Computed values

DFT (r2SCAN) run on MgPd5P [P4/mmm] finished: Eliashberg coupling constant λ = 0.18, Σλ_ν/λ for the three lowest phonon branches (ν = 1–3) = 32 %, superconducting transition temperature = 0.00 K, anisotropic T_c = 0.00 K, γ (with electron-phonon mass enhancement) = 4.9 mJ/(K² mol of formula units), total density of states at E_F (spin up + spin down) = 0.25 per eV per atom
PBEsol + spin-orbit coupling run on Li2AgPb [F-43m] finished: Eliashberg coupling constant λ = 0.48, Σλ_ν/λ for the three lowest phonon branches (ν = 1–3) = 61 %, superconducting transition temperature = 0.44 K, anisotropic T_c = 0.45 K, McMillan superconducting critical temperature = 0.58 K, Allen–Dynes T_c = 0.59 K
DFT (r2SCAN) run on BaSr2Al2Sn2 [Immm] finished: Eliashberg coupling constant λ = 0.33, Σλ_ν/λ for the three lowest phonon branches (ν = 1–3) = 8 %, superconducting transition temperature = 0.00 K, anisotropic T_c = 0.00 K, γ (with electron-phonon mass enhancement) = 6.7 mJ/(K² mol of formula units), total density of states at E_F (spin up + spin down) = 0.31 per eV per atom
PBEsol + spin-orbit coupling run on fluorite-type PtSn2 [Fm-3m] finished: Eliashberg coupling constant λ = 0.35, Σλ_ν/λ for the three lowest phonon branches (ν = 1–3) = 64 %, superconducting transition temperature = 0.00 K, anisotropic T_c = 0.00 K, γ (with electron-phonon mass enhancement) = 3.3 mJ/(K² mol of formula units), total density of states at E_F (spin up + spin down) = 0.34 per eV per atom
DFT (PBEsol) run on B2 FeRh [Pm-3m] finished: minority-spin electron-phonon coupling constant λ = 1.03, electron–phonon transport coupling constant λ_tr for minority-spin carriers = 1.04
DFT (r2SCAN) run on CsCl-type ScZn finished: Eliashberg coupling constant λ = 0.32, Σλ_ν/λ for the three lowest phonon branches (ν = 1–3) = 55 %, superconducting transition temperature = 0.00 K, anisotropic T_c = 0.00 K, γ (with electron-phonon mass enhancement) = 4.5 mJ/(K² mol of formula units), total density of states at E_F (spin up + spin down) = 0.73 per eV per atom
DFT (r2SCAN) run on Zr2Ga [I4/mcm] finished: Eliashberg coupling constant λ = 0.54, Σλ_ν/λ for the three lowest phonon branches (ν = 1–3) = 25 %, superconducting transition temperature = 1.7 K, anisotropic T_c = 1.8 K, McMillan superconducting critical temperature = 1.8 K, Allen–Dynes T_c = 1.9 K; vs experimental value: superconducting temperature 0.38 K (C16)
DFT (r2SCAN) run on TaRu3 [Pm-3m] finished: Eliashberg coupling constant λ = 0.76, Σλ_ν/λ for the three lowest phonon branches (ν = 1–3) = 32 %, superconducting transition temperature = 6.2 K, anisotropic T_c = 6.7 K, McMillan superconducting critical temperature = 6.5 K, Allen–Dynes T_c = 6.7 K
DFT (r2SCAN) run on SrAu2Al5 [Immm] finished: Eliashberg coupling constant λ = 0.36, Σλ_ν/λ for the three lowest phonon branches (ν = 1–3) = 22 %, superconducting transition temperature = 0.12 K, anisotropic T_c = 0.14 K, McMillan superconducting critical temperature = 0.15 K, Allen–Dynes T_c = 0.15 K
DFT (r2SCAN) run on Ni3PtSi4 [P21/m] finished: Eliashberg coupling constant λ = 0.29, Σλ_ν/λ for the three lowest phonon branches (ν = 1–3) = 16 %, superconducting transition temperature = 0.00 K, anisotropic T_c = 0.00 K, γ (with electron-phonon mass enhancement) = 6.6 mJ/(K² mol of formula units), total density of states at E_F (spin up + spin down) = 0.27 per eV per atom
DFT (r2SCAN) run on Y2MgCu2 [P4/mbm] finished: Eliashberg coupling constant λ = 0.72, Σλ_ν/λ for the three lowest phonon branches (ν = 1–3) = 29 %, superconducting transition temperature = 3.1 K, anisotropic T_c = 3.3 K, McMillan superconducting critical temperature = 3.4 K, Allen–Dynes T_c = 3.6 K
DFT (r2SCAN) run on C14 ZrAl2 finished: Eliashberg coupling constant λ = 0.14, Σλ_ν/λ for the three lowest phonon branches (ν = 1–3) = 10 %, superconducting transition temperature = 0.00 K, anisotropic T_c = 0.00 K, γ (with electron-phonon mass enhancement) = 2.9 mJ/(K² mol of formula units), total density of states at E_F (spin up + spin down) = 0.36 per eV per atom; vs experimental value: superconducting temperature 0.3 K